First-principles data

amorphous In-Ga-Zn oxide (In:Ga:Zn = 2:1:1), O atom (bonded to 2 In and 2 Zn; 3.09 Å from the defect) at an O vacancy holding one H (charge -1; as H on metal; the missing O was bonded to 2 In and 1 Ga; nearest metals In at 1.9 Å, Ga at 2.1 Å, In at 2.3 Å, Zn at 2.7 Å and Zn at 3.2 Å); HSE06 on r²SCAN geometries (remark: such values missed their lab check; a learned potential made the glass; it may ionize in a larger cell; metals trap two of the electrons, and in HSE06 such forms are almost never as stable as charge +1); ¹⁷O quadrupole coupling C_Q (eQV_zz/h) -1.53 MHz
amorphous InGaZnO_x (In/Ga/Zn molar ratio 4/2/3), O atom (bonded to 1 In, 1 Ga and 2 Zn; 3.83 Å from the defect) at interstitial H (charge +1; as a hydroxyl; nearest metals Zn at 2.4 Å, In at 2.5 Å, Zn at 2.5 Å, In at 2.6 Å and In at 2.6 Å); HSE06 on r²SCAN geometries (remark: such values missed their lab check; a learned potential made the glass; the sign means little, as η is near 1); ¹⁷O quadrupole coupling C_Q (eQV_zz/h) -2.17 MHz
amorphous InGaZnO_x (In/Ga/Zn molar ratio 3/1/2), O atom (bonded to 2 In and 1 Ga at 1.85 to 2.12 Å), defect-free, quenched sample 1; r²SCAN (remark: such values missed their lab check; a learned potential made the glass); ¹⁷O quadrupole coupling C_Q (eQV_zz/h) 5.05 MHz; quadrupolar asymmetry 0.32
amorphous InGaZnO_x (In/Ga/Zn molar ratio 5/1/3), O atom (bonded to 3 In and 1 Zn; 3.89 Å from the defect) at interstitial H (charge -1; as a hydroxyl; nearest metals In at 2.5 Å, In at 2.6 Å, In at 2.6 Å, In at 2.7 Å and Zn at 3.4 Å); LAK on r²SCAN geometries (remark: such values missed their lab check; a learned potential made the glass; it may ionize in a larger cell; metals trap two of the electrons, and in HSE06 such forms are almost never as stable as charge +1; includes a lasting rearrangement of the glass); ¹⁷O quadrupole coupling C_Q (eQV_zz/h) -1.99 MHz
non-crystalline InGaZnO4, O atom (bonded to 1 In and 2 Ga; 3.12 Å from the defect) at an O vacancy holding one H (charge -1; as H on metal; the missing O was bonded to 1 In, 1 Ga and 2 Zn; nearest metals Ga at 2.0 Å, In at 2.1 Å, Zn at 2.3 Å, Zn at 2.4 Å and In at 3.6 Å); r²SCAN (remark: such values missed their lab check; a learned potential made the glass; it may ionize in a larger cell; metals trap two of the electrons, and in HSE06 such forms are almost never as stable as charge +1); ¹⁷O quadrupole coupling C_Q (eQV_zz/h) 5.40 MHz; quadrupolar asymmetry 0.29
a-InZnO (In:Zn = 5:1), O atom (bonded to 3 In; 2.25 Å from the defect) at interstitial H (charge -1; as a hydroxyl; nearest metals In at 2.4 Å, In at 2.7 Å, In at 2.7 Å, In at 2.7 Å and In at 2.8 Å); HSE06 on r²SCAN geometries (remark: such values missed their lab check; a learned potential made the glass; it may ionize in a larger cell; metals trap two of the electrons, and in HSE06 such forms are almost never as stable as charge +1); ¹⁷O quadrupole coupling C_Q (eQV_zz/h) 5.71 MHz
amorphous In-Ga-Zn oxide (In:Ga:Zn = 1:1:4), O atom (bonded to 3 In and 1 Zn at 1.94 to 2.16 Å), defect-free, quenched sample 2; HSE06 on r²SCAN geometries (remark: such values missed their lab check; a learned potential made the glass); ¹⁷O quadrupole coupling C_Q (eQV_zz/h) 1.72 MHz
amorphous In-Zn oxide (In:Zn = 2:1), O atom (bonded to 3 In and 1 Zn; 3.23 Å from the defect) at interstitial H (charge -1; as H on metal; nearest metals In at 1.9 Å, In at 2.1 Å, In at 3.6 Å, In at 3.7 Å and In at 3.8 Å); r²SCAN (remark: such values missed their lab check; a learned potential made the glass; usually not the lowest form at this charge); ¹⁷O quadrupole coupling C_Q (eQV_zz/h) 1.20 MHz; quadrupolar asymmetry 0.40
non-crystalline In2O3, O atom (bonded to 4 In; 3.08 Å from the defect) at an O vacancy (charge 0; the missing O was bonded to 3 In; nearest metals In at 1.7 Å, In at 2.0 Å, In at 2.6 Å, In at 3.8 Å and In at 3.8 Å); LAK on r²SCAN geometries (remark: such values missed their lab check; a learned potential made the glass; it may ionize in a larger cell); ¹⁷O quadrupole coupling C_Q (eQV_zz/h) -1.74 MHz
amorphous InGaZnO_x (In/Ga/Zn molar ratio 10/1/1), O atom (bonded to 3 In and 1 Zn at 1.92 to 2.20 Å), defect-free, quenched sample 4; r²SCAN (remark: such values missed their lab check; a learned potential made the glass); ¹⁷O quadrupole coupling C_Q (eQV_zz/h) -2.23 MHz; quadrupolar asymmetry 0.73
amorphous Ga-Zn oxide (Ga:Zn = 1:1), O atom (neighbours Ga at 1.84 Å (which has 4 O), Ga at 1.86 Å (4 O), Ga at 1.94 Å (3 O); 3.18 Å from the defect) at an O vacancy (charge 0; the missing O was bonded to 2 Ga and 1 Zn; nearest metals Zn at 1.6 Å, Ga at 1.6 Å, Ga at 2.7 Å, Zn at 3.7 Å and Ga at 3.7 Å); r²SCAN (remark: such values missed their lab check; a learned potential made the glass); ¹⁷O quadrupole coupling C_Q (eQV_zz/h) 5.07 MHz; quadrupolar asymmetry 0.35
a-InGaO (In:Ga = 2:1), O atom (bonded to 2 In and 2 Ga; to 1 In and 2 Ga without the defect; 2.56 Å from the defect) at an O vacancy holding one H (charge +1; as H on metal; the missing O was bonded to 2 In and 1 Ga; nearest metals In at 2.0 Å, In at 2.1 Å, Ga at 2.8 Å, In at 3.1 Å and Ga at 3.2 Å); r²SCAN (remark: such values missed their lab check; a learned potential made the glass; includes a lasting rearrangement of the glass); ¹⁷O quadrupole coupling C_Q (eQV_zz/h) 4.68 MHz; quadrupolar asymmetry 0.23